| Formula | Space group | Method | ΔEf [eV per atom] |
|---|---|---|---|
| Li₂SrGeS₄ | I4̄2m, No. 121 | HSE06+D3 | -1.47 |